Simulation summary

r2SCAN meta-GGA run on F at the coincidence-lattice interface between Cu(111) and Si-terminated 3C-SiC(111), solute occupying the most open Cu site, one per 0.72 nm², surface cells matched 13:9, rotated by 13.9°, SiC strained -1.4% and -1.4% (remark: not checked against measurements; an idealized interface, with no sites tried inside the SiC; the solute relaxes over 1 Å off that site) finished: E_seg vs. substitutional solute in bulk Cu (E_seg < 0: segregation favored) = -1.90 eV
DFT (PBEsol) run on ruthenium monoaluminide (RuAl) in Pm-3m, no. 221, randomly distributed substitutional F on Ru sites, defect-to-lattice-site ratio 11.8:100, corresponding to 24% of the ruthenium positions (remark: the lattice partly rebuilt itself on relaxing) finished: typical F–F nearest-neighbor distance = 2.36 angstrom, typical nearest-neighbor distance from F to Ru = 2.43 angstrom, typical nearest-neighbor distance from F to Al = 1.88 angstrom, typical Ru–Ru nearest-neighbor distance = 2.91 angstrom, typical nearest-neighbor distance from Ru to Al = 2.51 angstrom, typical Al–Al nearest-neighbor distance = 2.87 angstrom
HSE06 on r2SCAN+rVV10 geometries run on nonpolar o-phase (Pbcn) Hf₀.₅Zr₀.₅O₂ (100) film with 6 layers of metal ions and vacuum on both sides, indexed using lattice parameters 4.9, 5.7 and 5.2 Å, alternating planes of hafnium and zirconium, uptake of 2 H₂O per 30 Å² cell on each face (remark: not checked against measurements; the bare film is only metastable; sensitive to the arrangement of H) finished: ΔIP vs. bare film (bulk VBM reference, mean of both surfaces) = -0.39 eV
r2SCAN meta-GGA run on Si dangling bond back-bonded to three Si atoms near the HfO₂/Si(001) interface, 0.7 Å into the Si from interface 2, the lower (001) face of Si against HfO2, total charge 0, reaction: Si• + HF → Si-F + H (remark: one path at one site in one model; the released atom ends up bonded, not free; more than one step, with one saddle converged; a carrier stays in the bands, so the reacting atoms have another charge; not checked against measurements) finished: reverse barrier = 0.97 eV
HISS run on an As dangling bond (backed by one Al, one Ga and one In) near the interface of Al2O3 on As-terminated In0.5Ga0.5As(001), 1.1 Å into the In0.5Ga0.5As from interface 1, the upper As-terminated (001) face of In0.5Ga0.5As against Al2O3, total charge 0, reaction: As-H + H′2 → As-H′ + HH′ (remark: one path at one site in one model; an end point may not be fully relaxed; not checked against measurements) finished: initial-state energy EIS referenced to the isolated neutral passivated dangling bond and H₂(g) = 0.50 eV, ΔE of the final state (reference: passivated site alone at q = 0 and free H₂) = 0.50 eV
ωB97X-D3(BJ) run on gaseous Te(NH2)(NEt2)⁺, doublet, cation of: amido(diethylamido)tellurium (remark: the ion is at best metastable) finished: length of the shortest bond between central Te and ligand N = 1.953 angstrom, max. central atom-ligand distance d(Te-N) = 1.976 angstrom, angle between two Te–N bonds = 96 deg
HISS run on rutile (titanium(IV) oxide), substitutional copper on the titanium site, total magnetic moment 5 μB for q = +2 and 4 μB for q = +1, metastable configuration at q = +1 (remark: the same atoms are lower as another defect; depends on the cell's size; from an extrapolated curve; such barriers missed their lab check, and real ones can be far lower) finished: ΔEb for electron capture, q = +2 (classical, from potential energy curves along the configuration coordinate) = 1.49 eV, non-radiative electron-capture barrier by Marcus theory, starting from charge state +2 = 0.75 eV
HSE06 hybrid DFT run on Si on Hf's site near the interface of HfO2/SiO2 on Si(001), depth 4.5 Å into a-HfO₂ from the second SiO₂–HfO₂ interface (interface 3), bonded to 7 O (remark: one site in one model) finished: net spin magnetic moment in charge state 0 = 0.00 μB, length of the shortest bond formed by the Si atom, with O, charge state 0 = 1.589 angstrom, IAO charge of the Si atom, charge state 0 = 1.71 e